Computed values

Within HSE06, InS in C2/m (carriers: holes) is found to have a smallest principal hole effective mass (HSE06) of 0.49 m_0, a maximum effective mass of holes over all directions with the HSE06 hybrid functional of 15.98 m_0, an assured m*_DOS,h (HSE06) of 1.91 m_0, a N_v*K* for holes (HSE06) of 2.3, an assured valence-band Fermi surface complexity factor N_v*K* from HSE06 of 2.3 and a smallest HSE06-calculated vertical energy distance from the hole band to the next band near the VB edge of 0.22 eV.
ZrO2 in P4_2/nmc (carriers: holes) was studied in HSE06, where its smallest principal hole effective mass (HSE06) equals 1.04 m_0, its maximum effective mass of holes over all directions with the HSE06 hybrid functional equals 2.67 m_0, its assured m*_DOS,h (HSE06) equals 3.09 m_0, its N_v*K* for holes (HSE06) equals 10.5, its assured valence-band Fermi surface complexity factor N_v*K* from HSE06 equals 3.0 and its smallest HSE06-calculated vertical energy distance from the hole band to the next band near the VB edge equals 0.00 eV.
Within HSE06, Si16BC14N in Pmm2 (carriers: holes) is found to have a smallest principal hole effective mass (HSE06) of 0.28 m_0, a maximum effective mass of holes over all directions with the HSE06 hybrid functional of 4.93 m_0, an assured m*_DOS,h (HSE06) of 1.05 m_0, a N_v*K* for holes (HSE06) of 2.2, an assured valence-band Fermi surface complexity factor N_v*K* from HSE06 of 2.2 and a smallest HSE06-calculated vertical energy distance from the hole band to the next band near the VB edge of 0.27 eV.
TlPb2Br5 in I4/mcm (carriers: holes) was studied in HSE06, where its smallest principal hole effective mass (HSE06) equals 1.16 m_0, its maximum effective mass of holes over all directions with the HSE06 hybrid functional equals 1.32 m_0, its m*_DOS,h (HSE06) equals 4.45 m_0, its assured m*_DOS,h (HSE06) equals 1.96 m_0, its N_v*K* for holes (HSE06) equals 6.6 and its assured valence-band Fermi surface complexity factor N_v*K* from HSE06 equals 2.0.
Pb8MnTi7O24 in P4mm (carriers: holes) was studied in HSE06 (remark: without spin-orbit coupling), where its smallest principal hole effective mass (HSE06) equals 0.42 m_0, its maximum effective mass of holes over all directions with the HSE06 hybrid functional equals 1.09 m_0, its m*_DOS,h (HSE06) equals 0.69 m_0, its assured m*_DOS,h (HSE06) equals 0.69 m_0, its N_v*K* for holes (HSE06) equals 1.5 and its assured valence-band Fermi surface complexity factor N_v*K* from HSE06 equals 1.5.
perovskite CaHfS3 (carriers: holes) was studied in HSE06, where its smallest principal hole effective mass (HSE06) equals 0.25 m_0, its maximum effective mass of holes over all directions with the HSE06 hybrid functional equals 0.98 m_0, its assured m*_DOS,h (HSE06) equals 0.51 m_0, its N_v*K* for holes (HSE06) equals 1.1, its assured valence-band Fermi surface complexity factor N_v*K* from HSE06 equals 1.1 and its smallest HSE06-calculated vertical energy distance from the hole band to the next band near the VB edge equals 0.08 eV.
Within HSE06, HgVO3 in P-1 (carriers: holes) is found to have a smallest principal hole effective mass (HSE06) of 0.37 m_0, a maximum effective mass of holes over all directions with the HSE06 hybrid functional of 25.16 m_0, an assured m*_DOS,h (HSE06) of 1.85 m_0, a N_v*K* for holes (HSE06) of 3.2, an assured valence-band Fermi surface complexity factor N_v*K* from HSE06 of 2.9 and a smallest HSE06-calculated vertical energy distance from the hole band to the next band near the VB edge of 1.16 eV.
GeSi2As3 in Cmc21 (carriers: holes) was studied in HSE06, where its smallest principal hole effective mass (HSE06) equals 0.12 m_0, its maximum effective mass of holes over all directions with the HSE06 hybrid functional equals 0.70 m_0, its assured m*_DOS,h (HSE06) equals 0.36 m_0, its N_v*K* for holes (HSE06) equals 1.6, its assured valence-band Fermi surface complexity factor N_v*K* from HSE06 equals 1.6 and its smallest HSE06-calculated vertical energy distance from the hole band to the next band near the VB edge equals 1.08 eV.
TiSnO3 in P-31c (carriers: holes) was studied in HSE06, where its smallest principal hole effective mass (HSE06) equals 0.48 m_0, its maximum effective mass of holes over all directions with the HSE06 hybrid functional equals 0.49 m_0, its m*_DOS,h (HSE06) equals 0.47 m_0, its assured m*_DOS,h (HSE06) equals 0.47 m_0, its N_v*K* for holes (HSE06) equals 1.0 and its assured valence-band Fermi surface complexity factor N_v*K* from HSE06 equals 1.0.
CaCr3O4 in Pm-3n (carriers: holes) was studied in HSE06 (remark: without spin-orbit coupling), where its smallest principal hole effective mass (HSE06) equals 6.86 m_0, its maximum effective mass of holes over all directions with the HSE06 hybrid functional equals 6.86 m_0, its assured m*_DOS,h (HSE06) equals 6.95 m_0, its N_v*K* for holes (HSE06) equals 1.5, its assured valence-band Fermi surface complexity factor N_v*K* from HSE06 equals 0.4 and its smallest HSE06-calculated vertical energy distance from the hole band to the next band near the VB edge equals 0.18 eV.
ZnSi4C4 in P-3m1 (carriers: holes) was studied in HSE06, where its smallest principal hole effective mass (HSE06) equals 0.15 m_0, its maximum effective mass of holes over all directions with the HSE06 hybrid functional equals 3.46 m_0, its assured m*_DOS,h (HSE06) equals 2.31 m_0, its N_v*K* for holes (HSE06) equals 13.0, its assured valence-band Fermi surface complexity factor N_v*K* from HSE06 equals 13.0 and its smallest HSE06-calculated vertical energy distance from the hole band to the next band near the VB edge equals 0.81 eV.
Zn5Ga5SbAs4S5 in Pmm2 (carriers: holes) was studied in HSE06, where its smallest principal hole effective mass (HSE06) equals 0.09 m_0, its assured m*_DOS,h (HSE06) equals 0.56 m_0, its N_v*K* for holes (HSE06) equals 3.8, its assured valence-band Fermi surface complexity factor N_v*K* from HSE06 equals 3.8 and its smallest HSE06-calculated vertical energy distance from the hole band to the next band near the VB edge equals 0.75 eV.
Within HSE06, Tl3FeS4 in C2 (carriers: holes) (remark: without spin-orbit coupling) is found to have a smallest principal hole effective mass (HSE06) of 0.70 m_0, a maximum effective mass of holes over all directions with the HSE06 hybrid functional of 4.43 m_0, an assured m*_DOS,h (HSE06) of 1.91 m_0, a N_v*K* for holes (HSE06) of 2.7, an assured valence-band Fermi surface complexity factor N_v*K* from HSE06 of 2.7 and a smallest HSE06-calculated vertical energy distance from the hole band to the next band near the VB edge of 0.31 eV.
Within HSE06, Tl2LaBr5 in Pnma (carriers: holes) is found to have a smallest principal hole effective mass (HSE06) of 0.41 m_0, a maximum effective mass of holes over all directions with the HSE06 hybrid functional of 0.79 m_0, a m*_DOS,h (HSE06) of 0.57 m_0, an assured m*_DOS,h (HSE06) of 0.57 m_0, a N_v*K* for holes (HSE06) of 1.0 and an assured valence-band Fermi surface complexity factor N_v*K* from HSE06 of 1.0.
PbIn2O4 in Pnma (carriers: holes) was studied in HSE06, where its smallest principal hole effective mass (HSE06) equals 0.77 m_0, its maximum effective mass of holes over all directions with the HSE06 hybrid functional equals 3.20 m_0, its assured m*_DOS,h (HSE06) equals 2.57 m_0, its N_v*K* for holes (HSE06) equals 2.7, its assured valence-band Fermi surface complexity factor N_v*K* from HSE06 equals 2.7 and its smallest HSE06-calculated vertical energy distance from the hole band to the next band near the VB edge equals 0.01 eV.
K6Mg3H4F8 in I-4m2 (carriers: holes) was studied in HSE06, where its smallest principal hole effective mass (HSE06) equals 0.87 m_0, its assured m*_DOS,h (HSE06) equals 1.51 m_0, its N_v*K* for holes (HSE06) equals 1.2, its assured valence-band Fermi surface complexity factor N_v*K* from HSE06 equals 1.2 and its smallest HSE06-calculated vertical energy distance from the hole band to the next band near the VB edge equals 1.89 eV.
rhombohedral CsGeCl3 in R3m (carriers: holes) was studied in HSE06, where its smallest principal hole effective mass (HSE06) equals 0.23 m_0, its maximum effective mass of holes over all directions with the HSE06 hybrid functional equals 0.26 m_0, its assured m*_DOS,h (HSE06) equals 0.24 m_0, its N_v*K* for holes (HSE06) equals 1.0, its assured valence-band Fermi surface complexity factor N_v*K* from HSE06 equals 1.0 and its smallest HSE06-calculated vertical energy distance from the hole band to the next band near the VB edge equals 2.95 eV.
Within HSE06, LiMg2Sc2AsS4 in C2/m (carriers: holes) is found to have a smallest principal hole effective mass (HSE06) of 0.19 m_0, a maximum effective mass of holes over all directions with the HSE06 hybrid functional of 5.19 m_0, an assured m*_DOS,h (HSE06) of 0.86 m_0, a N_v*K* for holes (HSE06) of 2.7, an assured valence-band Fermi surface complexity factor N_v*K* from HSE06 of 2.7 and a smallest HSE06-calculated vertical energy distance from the hole band to the next band near the VB edge of 0.91 eV.